First-principles data

We ran rev-vdW-DF2 on CH2CCH2 on Ni-terminated δ-Ni2Si(100) (b < a < c setting) with 7.6 Si nm⁻² preadsorbed (in-plane cell area 1.05 nm²) and found that its Bader net charge Q_ads is -1.32 e, its adsorption-induced work function shift Δφ is -0.48 eV and its wavenumber of the stiffest harmonic adsorbate mode is 3097 cm⁻¹.

When HCOO adsorbed on Ru(0001) precovered with 2.0 CH2CHCHCH2 per nm² (1.02 nm² cell) is calculated with rev-vdW-DF2, the Bader net charge Q_ads is -0.65 e, the adsorption-induced work function shift Δφ is -0.14 eV and the wavenumber of the stiffest harmonic adsorbate mode is 2916 cm⁻¹.

When SiCl adsorbed on O-precovered (11.8 nm⁻²) Si-terminated Mo3Si(110) (in-plane cell area 1.35 nm²) is calculated with rev-vdW-DF2 (remark: the surface itself rearranges; the layer rearranges into a higher form than its reference, and a lower one may exist; an adsorbed state may be short-lived; the layer has a lower arrangement that the search missed), the Bader net charge Q_ads is -0.13 e, the adsorption-induced work function shift Δφ is 0.09 eV and the wavenumber of the stiffest harmonic adsorbate mode is 564 cm⁻¹.

We ran r2SCAN+rVV10 on AlMe2(OiPr) adsorbed on amorphous HfO2 with 6.7 F per nm² (0.84 intact molecules per nm²) (remark: one small patch, and a learned potential made the glass; the surface is metastable, as it has a lower form) and found that its sum of the net atomic Bader charges over the adsorbate is 0.13 e and its ΔE_vac on adsorption is -0.29 eV.

We ran r2SCAN+rVV10 on Hf(NMe2)4 adsorbed on fluorinated hexagonal La2O3(0001), with 15.0 F per nm² (0.83 intact molecules per nm²) (remark: one of several forms of this termination; the surface is metastable, as it has a lower form) and found that its sum of the net atomic Bader charges over the adsorbate is 0.19 e and its ΔE_vac on adsorption is -0.78 eV.

When adsorbed atomic H on Si-terminated, (112)-oriented tetragonal WSi2 predosed with I to a coverage of 5.6 × 10¹⁴ atoms/cm² (in-plane cell area 1.24 nm²) is calculated with rev-vdW-DF2 (remark: the surface itself rearranges; the layer has a lower arrangement that the search missed; may include a further rebuilding of the surface), the Bader net charge Q_ads is -0.28 e, the adsorption-induced work function shift Δφ is -0.04 eV and the wavenumber of the stiffest harmonic adsorbate mode is 1841 cm⁻¹.

When N(CH3)2-precovered (2.7 nm⁻²), Si-terminated CoSi2(111) with adsorbed Co(CO)4 (in-plane cell area 1.12 nm²) is calculated with rev-vdW-DF2, the Bader net charge Q_ads is -1.48 e, the adsorption-induced work function shift Δφ is 0.78 eV and the wavenumber of the stiffest harmonic adsorbate mode is 1991 cm⁻¹.

We ran r2SCAN+rVV10 on SiMe2(NMe2)2 adsorbed on θ-TaN(0001), with a full layer of NH in the places of the next N (coverage 1.12 per nm², intact) (remark: an idealized termination) and found that its sum of the net atomic Bader charges over the adsorbate is -0.01 e and its ΔWF on adsorption is -0.13 eV.

We ran r2SCAN+rVV10 on CF2 adsorbed on GaAs(100)-(2×2), ending in As dimers with one H each (0.78 intact molecules per nm²) (remark: at best metastable, as a reacted form is lower in r2SCAN+rVV10; a bond of the surface opens) and found that its sum of the net atomic Bader charges over the adsorbate is -0.79 e and its ΔE_vac on adsorption is 0.18 eV.

When Rh(EtCp)(cod) adsorbed on Rh(111) precovered with 5.7 NH per nm² (1.57 nm² cell, cod: 1,5-cyclooctadiene) is calculated with rev-vdW-DF2, the Bader net charge Q_ads is -0.02 e, the adsorption-induced work function shift Δφ is -0.05 eV and the wavenumber of the stiffest harmonic adsorbate mode is 3141 cm⁻¹.

We ran rev-vdW-DF2 on SiH2Cl2 coadsorbed with a pre-existing C6H6 adlayer (1.7 per nm²) on Si-terminated C54-TiSi2(111) (in-plane cell area 1.82 nm²) (remark: it may split as it lands) and found that its Bader net charge Q_ads is -0.71 e, its adsorption-induced work function shift Δφ is 0.42 eV and its wavenumber of the stiffest harmonic adsorbate mode is 2067 cm⁻¹.

We ran rev-vdW-DF2 on atomic Cl on Si-terminated tetragonal MoSi2(112) with 2.4 (CH3)3CN per nm² preadsorbed (in-plane cell area 1.65 nm²) and found that its Bader net charge Q_ads is -0.74 e, its adsorption-induced work function shift Δφ is 0.19 eV and its wavenumber of the stiffest harmonic adsorbate mode is 253 cm⁻¹.

When Ru(tmm)(CO) adsorbed on Al/Ru-terminated RuAl(110) (tmm: trimethylenemethane) is calculated with rev-vdW-DF2, the Bader net charge Q_ads is -1.14 e, the adsorption-induced work function shift Δφ for a surface area of 1.01 nm² per adsorbate is -0.37 eV and the wavenumber of the stiffest harmonic adsorbate mode is 3068 cm⁻¹.

We ran rev-vdW-DF2 on CH3O-precovered (7.8 nm⁻²), Si-terminated NbSi2(10-12) with adsorbed SiH2Cl2 (in-plane cell area 1.53 nm²) (remark: the surface itself rearranges; an adsorbed state may be short-lived; it may split as it lands) and found that its Bader net charge Q_ads is 0.00 e, its adsorption-induced work function shift Δφ is -0.06 eV and its wavenumber of the stiffest harmonic adsorbate mode is 2214 cm⁻¹.

We ran r2SCAN+rVV10 on MoO2Cl2 adsorbed on Ge(111), with one Cl on each top Ge atom (coverage 0.80 per nm², intact) and found that its sum of the net atomic Bader charges over the adsorbate is 0.00 e and its ΔE_vac on adsorption is 0.17 eV.

We ran rev-vdW-DF2 on Mo((CH3)3CN)2(N(CH3)2)2 adsorbed on Mo(321) precovered with 7.8 H per nm² (1.67 nm² cell) and found that its Bader net charge Q_ads is -1.39 e, its adsorption-induced work function shift Δφ is -1.52 eV and its wavenumber of the stiffest harmonic adsorbate mode is 3092 cm⁻¹.

When O2 adsorbed on GaN(10-10), with one F on each top Ga and one H on each top N (1.01 intact molecules per nm²) is calculated with r2SCAN+rVV10 (remark: at best metastable, as a reacted form is lower in r2SCAN+rVV10), the sum of the net atomic Bader charges over the adsorbate is 0.00 e, the ΔE_vac on adsorption is -0.15 eV and the modulus of the adsorbate's Hirshfeld-projected spin magnetic moment is 1.97 Bohr magnetons.

We ran rev-vdW-DF2 on Si3H8 adsorbed on Ru/Si-terminated CsCl-type RuSi(110) precovered with 3.1 PF3 per nm² (in-plane cell area 0.97 nm²) (remark: an adsorbate has partly split; it may split as it lands) and found that its Bader net charge Q_ads is 0.40 e, its adsorption-induced work function shift Δφ is -0.19 eV and its wavenumber of the stiffest harmonic adsorbate mode is 2199 cm⁻¹.

When Zn(C2H5)2/Ag(111) (clean surface) (0.87 intact molecules per nm²) is calculated with r2SCAN+rVV10, the sum of the net atomic Bader charges over the adsorbate is -0.05 e and the ΔWF on adsorption is -0.34 eV.

When SiHCl3* on Ni/Si-terminated NiSi(111) precovered with 1.7 CH2CHCH2/nm² (in-plane cell area 1.16 nm²) is calculated with rev-vdW-DF2, the Bader net charge Q_ads is -0.04 e, the adsorption-induced work function shift Δφ is -0.25 eV and the wavenumber of the stiffest harmonic adsorbate mode is 2230 cm⁻¹.

We ran rev-vdW-DF2 on cyclo[C(CH2)CCHCHCH] adsorbate on Al-terminated D023-ZrAl3(110) and found that its Bader net charge Q_ads is -2.09 e, its adsorption-induced work function shift Δφ for a surface area of 1.47 nm² per adsorbate is -0.01 eV and its wavenumber of the stiffest harmonic adsorbate mode is 3114 cm⁻¹.

When atomic O adsorbed on Ir(211) precovered with 1.6 (Cp) per nm² (1.82 nm² cell) is calculated with rev-vdW-DF2, the Bader net charge Q_ads is -0.77 e, the adsorption-induced work function shift Δφ is 0.09 eV and the wavenumber of the stiffest harmonic adsorbate mode is 558 cm⁻¹.

We ran r2SCAN+rVV10 on SiMe3(NMe2) adsorbed on amorphous Ta2O5 with 4.7 OH per nm² (coverage 0.79 per nm², intact) (remark: one small patch, and a learned potential made the glass; the surface is metastable, as it has a lower form; at best metastable, as a reacted form is lower in r2SCAN+rVV10) and found that its sum of the net atomic Bader charges over the adsorbate is 0.09 e and its ΔE_vac on adsorption is -0.24 eV.

When Hf/N-terminated HfN(100) with adsorbed Hf(NH2)(HI)I is calculated with rev-vdW-DF2 (remark: some starts fell apart, so it may be short-lived), the Bader net charge Q_ads is -0.40 e, the adsorption-induced work function shift Δφ for a surface area of 1.03 nm² per adsorbate is 0.97 eV and the wavenumber of the stiffest harmonic adsorbate mode is 3407 cm⁻¹.

When HBr adsorbate on graphite(0001) (0.77 intact molecules per nm²) is calculated with r2SCAN+rVV10, the sum of the net atomic Bader charges over the adsorbate is -0.02 e and the ΔWF on adsorption is 0.28 eV.

When adsorbed CH3C(CH2)N on Al-terminated NiAl(100) is calculated with rev-vdW-DF2, the Bader net charge Q_ads is -1.68 e, the adsorption-induced work function shift Δφ for a surface area of 1.0 nm² per adsorbate is -0.44 eV and the wavenumber of the stiffest harmonic adsorbate mode is 3028 cm⁻¹.

We ran r2SCAN+rVV10 on Zr(NMe2)4 adsorbed on fluorinated bixbyite In2O3(111), with 3.4 bridging F per nm² (coverage 0.56 per nm², intact) (remark: a bond of the surface opens) and found that its sum of the net atomic Bader charges over the adsorbate is 0.33 e and its ΔE_vac on adsorption is -1.14 eV.

We ran rev-vdW-DF2 on Al(C2H5)3 adsorbed on Al/Co-terminated CoAl(110) precovered with 4.4 Cl per nm² (0.91 nm² cell) (remark: the layer rearranges into a higher form than its reference, and a lower one may exist; an adsorbed state may be short-lived; it may split as it lands) and found that its Bader net charge Q_ads is 0.26 e, its adsorption-induced work function shift Δφ is 0.00 eV and its wavenumber of the stiffest harmonic adsorbate mode is 3025 cm⁻¹.

We ran rev-vdW-DF2 on CH3O-precovered (8.6 nm⁻²), Al-terminated Al3Ta(110) with adsorbed AlH(CH3)2 (in-plane cell area 1.4 nm²) (remark: the surface itself rearranges; the layer rearranges into a higher form than its reference, and a lower one may exist; an adsorbed state may be short-lived; the layer has a lower arrangement that the search missed) and found that its Bader net charge Q_ads is -0.02 e, its adsorption-induced work function shift Δφ is -0.04 eV and its wavenumber of the stiffest harmonic adsorbate mode is 3024 cm⁻¹.

When Al(CH3)2Cl2 adsorbed on Al/Cu-terminated θ-CuAl2(101) is calculated with rev-vdW-DF2, the Bader net charge Q_ads is -0.92 e, the adsorption-induced work function shift Δφ for a surface area of 1.41 nm² per adsorbate is -0.10 eV and the wavenumber of the stiffest harmonic adsorbate mode is 3015 cm⁻¹.

We ran rev-vdW-DF2 on Ti(cyclo[CCHCHCHCH]) adsorbed on Al-terminated γ-TiAl(110) precovered with 15.3 Al per nm² (in-plane cell area 1.37 nm²) (remark: the surface itself rearranges; the layer rearranges into a higher form than its reference, and a lower one may exist) and found that its Bader net charge Q_ads is -0.16 e, its adsorption-induced work function shift Δφ is -0.20 eV and its wavenumber of the stiffest harmonic adsorbate mode is 3146 cm⁻¹.

We ran rev-vdW-DF2 on CO/PtSi(011) (b < a < c setting, Si-terminated) with 12.7 Pt/nm² preadsorbed (in-plane cell area 1.58 nm²) (remark: the surface itself rearranges; the layer rearranges into a lower form than its reference; an adsorbed state may be short-lived; the layer has a lower arrangement that the search missed; the layer is metastable) and found that its Bader net charge Q_ads is -0.15 e, its adsorption-induced work function shift Δφ is 0.13 eV and its wavenumber of the stiffest harmonic adsorbate mode is 1851 cm⁻¹.